First-principles data

Within r2SCAN with HSE06's shift, a-In24.1Zn15.5Ga3.4O56.9 (remark: a learned potential made the glass) is found to have a n at 633 nm of 2.133.

Within r2SCAN with HSE06's shift, a-Sn18.8Zn10Mg9.2In2O59.9 (remark: a learned potential made the glass) is found to have a n at 633 nm of 1.994.

amorphous In54Zn25Sn21 oxide was studied in r2SCAN with HSE06's shift (remark: a learned potential made the glass), where its n at 633 nm equals 2.134.

a-In26Mg10.7Sn4.5O58.8 was studied in r2SCAN with HSE06's shift (remark: a learned potential made the glass), where its n at 633 nm equals 2.030.

a-Zn18.3Sn10.2Ga7.3Hf4.9O59.3 was studied in r2SCAN with HSE06's shift (remark: a learned potential made the glass), where its n at 633 nm equals 2.002.

amorphous In87Ge13 oxide was studied in r2SCAN with HSE06's shift (remark: a learned potential made the glass), where its n at 633 nm equals 2.088.

Within r2SCAN with HSE06's shift, a-Si:H (82 at.% Si and 18 at.% H, ρ = 2.319 g/cm³) (remark: a learned potential made the glass; this method failed a lab check: refractive index) is found to have a n at 633 nm of 4.098.

Within r2SCAN with HSE06's shift, a-Zn23.9Sn10.3Ga8.5O57.3 (remark: a learned potential made the glass) is found to have a n at 633 nm of 2.029.